scheelite-type MoSrO4 (#88), +1.5% biaxial strain in the (001) plane, other dimensions held / r²SCAN / softest optical mode frequency at q = 0 (negative if unstable): 99.17 cm-1 / average ε∞: 3.390 / n_avg (long-wavelength limit, mean over directions): 1.841 / birefringence (ne − no): -0.002; vs observed: unstrained MoSrO4 (I41/a): refractive index = 1.91 (at 589 nm)
LiScS2 (I41/amd) / DFT-LDA / formation enthalpy: -1.9 eV atom⁻¹
Ga2BaH6 (#160) / PET-MAD-S 1.6+D3(BJ) (machine-learned potential) / formation enthalpy: -0.2 eV atom⁻¹
Cr3Si (Fm-3m), +0.8% uniaxial strain along [001] / PBEsol+DMFT / calculated band gap: 0.0 eV; vs observed: unstrained Cr3Si (A15, Pm-3n): band gap = 0 eV (metallic, no gap)